Calculated properties

Crystal & Space group & System & Functional & Remark & Magnetic moment [μB/atom] & experimental value \\
\hline
Li$_{2}$VInO$_{4}$ & P2/m & - & DFT (PBE) & - & 0.25 & - \\
Ge$_{2}$VSbTe$_{5}$ & P3m1 & +0.5% uniaxial strain along [11-20] & DFT-LDA & - & 0.23 & - \\
cubic Laves phase HfFe$_{2}$ & - & on the lattice of LuFe2 & r2SCAN meta-GGA & - & 1.21 & unstrained HfFe2 (MgCu2 type, Fd-3m): saturation moment per atom 0.973 μB \\
MoVS$_{2}$Se$_{2}$ & P$\bar{6}$m2 & - & DFT-LDA & - & 0.00 & - \\
Fe2NiPtB4 & Pm & biaxial ε_∥ = -2%, (001) plane & DFT (PBEsol) & - & 0.07 & - \\
Rb2CrGe3O9 & R3 & - & r2SCAN meta-GGA & - & 0.13 & - \\
W2Co3P & P63/mmc & - & DFT (PBE) & - & 0.00 & - \\
Fe$_{7}$CoPdNi$_{5}$ & P4mm & - & vdW-DF-C09 & - & 1.64 & - \\
CrAsS$_{4}$ & - & sheet, +0.75% biaxial strain in its plane & r2SCAN meta-GGA & not the ground state & 0.50 & - \\
Li$_{2}$AgVO$_{4}$ & Pmn2$_{1}$ & - & PBE+U & - & 0.00 & - \\
EuCo2Ge2 & I4/mmm & - & DFT (PBE) & - & 1.39 & - \\
Pb$_{2}$FeNbO$_{6}$ & Pmm2 & spins ferromagnetic & LDA+U & - & 0.50 & - \\
Cs$_{3}$CoBr$_{5}$ & I4/mcm & -2% biaxial strain in the (001) plane & DFT (PBE) & - & 0.33 & - \\
Na4MnAuO5 & Cmcm & - & PBE+U & - & 0.36 & - \\
Nb$_{2}$RuIrO$_{8}$ & Cmmm & -1.5% uniaxial strain along [010] & DFT (PBE) & - & 0.07 & - \\
B-phase VO$_{2}$ & - & +1.8% shear strain between [010] and [001] & DFT (PBE) & - & 0.33 & - \\